Calculations on thermal atomic layer deposition of Rh on Rh(211) using [RhCl(PF3)2]2 and N2H4 (doses: 10 Pa for 2 s then 100 Pa for 10 s, with 5 s purges) with a mean-field microkinetic model on RPBE//rev-vdW-DF2 (worse than guessing on published processes) (remark: this model missed its lab check; every site acts as a step edge in the model; unlimited, CVD-like growth from an endless supply of gas) yield a net growth per cycle (GPC) of Rh at 400 °C of 24 atoms/nm².